First-principles data

Within optB88-vdW//rev-vdW-DF2, the reaction Ru(Me-amd)2(CO)2* → Ru(Me-amd)2(CO)* + CO* on Ru(0001) precovered with 4.4 C2H5 per nm² (1.59 nm² cell, Me-amd: N,N'-dimethylacetamidinate) (remark: the same calculation in rev-vdW-DF2 missed its lab check on clean surfaces' barriers; the barrier may be too high, as the path starts above the reactants' lowest state; the layer rearranges into a higher form than its reference, and a lower one may exist; the search may have missed a lower arrangement of the layer; the clean surface was searched harder than the layer; it binds differently on the clean surface) is found to have a transition-state destabilization relative to the clean surface, both energies referenced to the gas (positive = less stable) of 2.68 eV. Within RPBE//rev-vdW-DF2, the reaction Rh(acac)(cod)* → Rh(cod)* + acac* on Rh(211) precovered with 7.9 NH per nm² (1.78 nm² cell, acac: acetylacetonate, cod: 1,5-cyclooctadiene) (remark: the clean surface was searched harder than the layer; it binds differently on the clean surface) is found to have a transition-state destabilization relative to the clean surface, both energies referenced to the gas (positive = less stable) of 1.72 eV.